Calculated properties

According to HSE06-D3(BJ)//r²SCAN+rVV10, the reaction Cu(CH3CN)* + Cl* → Cu vacancy + CuCl(CH3CN)(g) at a top Cu atom (originally bonded to 3 Cl) on (110) facet of CuCl (cell area 1.60 nm²) (remark: not checked against measurements; the whole slab distorted, so it may not be the real surface) has a desorption energy (E_des) of the etch product of 1.99 eV.

At the HSE06-D3(BJ)//r²SCAN+rVV10 level, the reaction Al(HCOO)2* + F* → Al vacancy + AlF(HCOO)2(g) at a top Al atom (originally bonded to 5 F) on (11-20) facet of α-AlF₃ (cell area 1.39 nm²) (remark: not checked against measurements) shows a desorption energy (E_des) of the etch product of 5.58 eV.

At the RPBE//r²SCAN+rVV10 level, the reaction Ti(tfac)4* + 4 H* (on O) → Ti vacancy holding 4 H + Ti(tfac)4(g) (tfac = trifluoroacetylacetonate) at a top Ti atom (originally bonded to 5 O) on unmodified anatase TiO₂(101) (cell area 1.55 nm²) (remark: not checked against measurements; a state may be metastable; crowded by its periodic images) shows a desorption energy (E_des) of the etch product of -1.09 eV.

According to r²SCAN+rVV10, the reaction Sn(OiPr)4* → Sn vacancy + Sn(OiPr)4(g) at a top Sn atom (originally bonded to 5 O and 1 F) on fluorine-terminated rutile SnO₂(110) at 9.3 F nm⁻² (cell area 1.29 nm²) (remark: not checked against measurements; a state may be metastable; crowded by its periodic images; sensitive to the slab's thickness) has a desorption energy (E_des) of the etch product of 3.20 eV.

At the HSE06-D3(BJ)//r²SCAN+rVV10 level, the reaction Cu(CF3COO)* + H* (on O) → Cu vacancy holding 1 H + Cu(CF3COO)(g) at a top Cu atom (originally bonded to 1 O) on Cu₂O (111) surface, no adsorbates (cell area 1.24 nm²) (remark: not checked against measurements; its electronic state is in doubt) shows a desorption energy (E_des) of the etch product of 4.77 eV.

At the HSE06-D3(BJ)//r²SCAN+rVV10 level, the reaction Zr(CF3COO)2* + 2 F* → Zr vacancy + ZrF2(CF3COO)2(g) at a top Zr atom (originally bonded to 6 F; already out on the surface, 6.4 Å from its lattice site) on fluorinated (-111) facet of m-ZrO₂ carrying 18.0 F per square nanometre (rebuilt surface structure, A_cell = 1.33 nm²) (remark: not checked against measurements; the surface has many rebuilt forms, and lower ones may exist; the surface is metastable, as it has a lower form) shows a desorption energy (E_des) of the etch product of 3.64 eV.

At the HSE06-D3(BJ)//r²SCAN+rVV10 level, the reaction Al(DME)* + 3 F* → Al vacancy + AlF3(DME)(g) (DME = 1,2-dimethoxyethane) at a top Al atom (originally bonded to 3 F and 3 O) on fluorinated alpha-Al₂O₃(0001), 10.2 F/nm² (rebuilt surface structure, A_cell = 1.37 nm²) (remark: not checked against measurements; a state may be metastable; the surface has many rebuilt forms, and lower ones may exist) shows a desorption energy (E_des) of the etch product of 5.33 eV.

According to HSE06-D3(BJ)//r²SCAN+rVV10, the reaction Ga(PMe3)* + 3 F* → Ga vacancy + GaF3(PMe3)(g) at a top Ga atom (originally bonded to 5 F) on amorphous-phase GaF₃ (cell area 1.39 nm²) (remark: not checked against measurements; a state may be metastable; one site of one small amorphous model) has a desorption energy (E_des) of the etch product of 2.87 eV.